First-principles data

- amorphous InGaZnO4 (cooled at 3 K/ps), O atom (bonded to 2 In, 1 Ga and 1 Zn; 3.10 Å from the defect) at interstitial H (charge -1; as H on metal; nearest metals Zn at 1.6 Å, Zn at 1.8 Å, Ga at 3.0 Å, Zn at 3.4 Å and Zn at 3.4 Å): LAK on r²SCAN geometries (remark: such values missed their lab check; a learned potential made the glass; usually not the lowest form at this charge; includes a lasting rearrangement of the glass) ¹⁷O quadrupole coupling C_Q (eQV_zz/h) -2.46 MHz